DFT results

Q: What does r²SCAN give for phosphorus at the silicon position (site 9 of 10) in monoclinic Sn3GeSi10 (Cm) (substituted fraction x = 1/50)?
A: The electronic DOS in a window of about ±0.4 eV centered on the Fermi energy is 0.138 states/eV per atom.

Q: What does TASK give for a neutral hydrogen interstitial defect in trigonal Ga6Al2Se5S3 (P3m1) (supercell of 48 atoms)?
A: The calculated largest energy gap near the Fermi level is 1.666 eV and the calculated ε(lowest unoccupied) − ε(highest occupied) is 0.000 eV.

Task: estimate the r2SCAN+rVV10 result for the (010) face of orthorhombic Ti4Fe2As3 (Amm2) (5.5-Å-thick slab) (remark: doubtful).
Answer: electronic DOS in a window of about ±0.2 eV centered on the Fermi energy 0.678 states/eV per atom, spin polarisation of the electronic states near the Fermi level -10.28 % and highest spin magnetic moment among all atomic sites 3.036 Bohr magnetons

Task: estimate the r²SCAN result for a neutral vanadium vacancy defect (site 1 of 2) in trigonal HfNb3V2N6 (P3m1) (supercell of 48 atoms).
Answer: average outward breathing displacement of the defect's nearest neighbours 0.085 Å and largest host-atom relaxation distance 0.100 Å

Task: estimate the HISS result for NaInSi2O6 pyroxene.
Answer: calculated Eg 6.71 eV

Q: What does SevenNet-0 (machine-learned potential) give for a neutral S vacancy (site 3 of 3) in Ba2UCu2S5 (C2/m) (30-atom cell, from the pure elements)?
A: The formation energy is 3.19 eV.

Q: What does EAM (force field) give for the (100) face of tetragonal Co2AgCu (I4/mmm) (5.3-Å-thick slab)?
A: The γ_surf is 1.48 J m-2.

Task: estimate the HSE06 result for Cd substituting for Al in AlB2As3 (I-4m2) (1 in 9).
Answer: calculated largest energy gap near the Fermi level 0.917 eV and calculated ε(lowest unoccupied) − ε(highest occupied) 0.000 eV

Q: What does PBEsol give for hexagonal manganese(II) oxide (P-62m)?
A: The electronic DOS in a window of about ±0.4 eV centered on the Fermi energy is 0.760 states/eV per atom and the highest spin magnetic moment among all atomic sites is 3.148 Bohr magnetons.
Measurements on MnO (Fm-3m) find an ordered moment of 5 μB (for Mn, neutron diffraction).

Q: What does LDA give for a neutral zinc vacancy defect (site 3 of 7) in trigonal CdZn7O8 (P3m1) (supercell size: 48 atoms, reference: pure elements) (remark: doubtful: it includes the strain energy of another functional's geometry)?
A: The formation energy is 6.46 eV.

Q: What does HSE06 give for the (010) surface of CdZn3Se2Te2 (Cm) (4.2 Å film)?
A: The mean nearest-neighbor separation is 2.463 Å, the distance between the top and bottom atomic planes of the slab is 3.170 Å and the min. internuclear distance is 2.384 Å.

Task: estimate the r2SCAN+SOC result for a neutral tantalum vacancy defect (next to 2 Ir and 6 Mo) in orthorhombic Ta4Mo3Ir (Pmmm) (supercell size: 32 atoms, reference: pure elements).
Answer: formation energy 4.60 eV

Task: estimate the vdW-DF-cx result for a neutral oxygen interstitial in trigonal Ba3FeSn2O9 (P-3m1) (supercell of 30 atoms).
Answer: electronic DOS in a window of about ±0.4 eV centered on the Fermi energy 0.099 states/eV per atom, spin polarisation of the electronic states near the Fermi level 2.55 %, net spin magnetic moment per cell 7.998 Bohr magnetons and highest spin magnetic moment among all atomic sites 3.156 Bohr magnetons

Q: What does r²SCAN give for a neutral B-on-As antisite in Nb5B2As (Fmmm) (32-atom cell, from the pure elements)?
A: The formation energy is 1.50 eV.

Q: What does PBEsol give for the (110) face of tetragonal NbRu2Al (P4/mmm) (8.7-Å-thick slab)?
A: The γ_surf is 2.51 J m-2.

Q: What does r²SCAN give for a neutral mercury interstitial in orthorhombic Hg8STe7 (Fmm2) (supercell size: 32 atoms, reference: pure elements)?
A: The formation energy is 1.33 eV.

Q: What does r²SCAN give for Na substituting for Li (site 1 of 2) in Li2BeSiTe4 (I-4) (1 in 8)?
A: The lattice parameter a is 6.405 Å, the lattice parameter c is 10.96 Å, the doped-site bond distance d_avg, averaged over the 4 nearest neighbours is 2.917 Å and the ΔV/V (per-atom volumes) is 2.017 %.

Task: estimate the r²SCAN result for a neutral ruthenium antisite on the niobium site (next to 4 Nb and 4 Ru) in tetragonal Nb3Ru (P4/mmm) (supercell of 32 atoms).
Answer: electronic DOS in a window of about ±0.4 eV centered on the Fermi energy 0.656 states/eV per atom

Task: estimate the TASK result for monoclinic YSc2InN4 (P2/m).
Answer: harmonic average of the effective mass of holes over crystal directions 0.474 m_e

Task: estimate the HSE06 result for titanium at the zirconium position in orthorhombic ZrPd2Cu (Pmmn) (substituted fraction x = 1/8).
Answer: electronic DOS in a window of about ±0.4 eV centered on the Fermi energy 0.342 states/eV per atom

Task: estimate the r2SCAN+rVV10 result for Fe substituting for Sn (7-fold site) in Ru3Sn7 (Im-3m) (1 in 28).
Answer: ΔE_sub 1.49 eV

Task: estimate the r²SCAN result for Pt12Al3Ga (P-42m).
Answer: mean atomic volume 14.8 Å^3/atom

Q: What does LDA give for a neutral copper interstitial in rhombohedral AgCu8Se6 (R-3) (supercell size: 30 atoms, reference: pure elements) (remark: doubtful: it includes the strain energy of another functional's geometry)?
A: The formation energy is 0.24 eV.

Task: estimate the GAM result for the (010) surface of Ca3PdCu (P21/m) (4.2 Å film).
Answer: vacuum work function 2.61 eV